## (001) rutile TiO2 surface (space group P42/mnm), 7.4 Å thick
Buckingham (force field) results
surface energy γ: 2.4 J m⁻²
measured: TiO2 (rutile, P42/mnm): mean surface energy = 2.2 J/m² (anhydrous surface)

## (010) TiSi surface (space group Cmmm), 12.3 Å thick
GGA-PBE results
work function Φ: 3.6 eV

## CsRbPtI6 (space group F-43m)
GGA-PBE results
remark: doubtful: the gap is so narrow that the bands may be inverted
electron effective mass: 0.32 mₑ

## (110) Ba3Sr surface (space group Fm-3m), 13.7 Å thick
rSCAN results
remark: doubtful: it includes the strain energy of another functional's geometry
surface energy γ: 0.3 J m⁻²

## LiYAlSi2 (space group Imm2), neutral V_Li, 35-atom simulation cell
GGA-PBE results
average outward breathing displacement of the defect's nearest neighbours: -0.006 Å
displacement d_max of the most displaced host atom: 0.084 Å

## GeSi2N4 (space group Pm)
HSE results
calculated widest gap in the density of states around EF: 5.300 eV
calculated energy gap between occupied and unoccupied states: 5.300 eV

## Cd2HgZn2S5 (space group R3m), Cu_Zn (site 2 of 2), 1 of 8 replaced
r2SCAN+D3(BJ) results
remark: doubtful: the moment doesn't fit the electron count, so bands are partly filled on this k-mesh
calculated widest gap in the density of states around EF: 1.037 eV
calculated energy gap between occupied and unoccupied states: 0.000 eV

## stishovite (SiO2) (space group P42/mnm), (001) surface plane, 5.4 Å thick
GGA-PBEsol results
EA: 3.7 eV
measured: SiO2 (phase not stated): electron affinity = 0.9 eV

## Y2Sc2InN5 (space group C2/m), neutral V_N (next to 2 In, 1 Sc and 3 Y), 30-atom simulation cell
GGA-PBE results
calculated widest gap in the density of states around EF: 0.380 eV
calculated energy gap between occupied and unoccupied states: 0.000 eV

## LaNiSi2 (space group Cmcm)
DFT-LDA results
calculated bandgap energy: 0.0 eV

## YSc4N5 (space group C2/m), (100) surface, 9.4 Å film
GGA-PBE results
E_vac − E_VBM: 3.8 eV

## Sn4S5Se3, sheet
GGA-PBEsol results
remark: doubtful
EA: 5.4 eV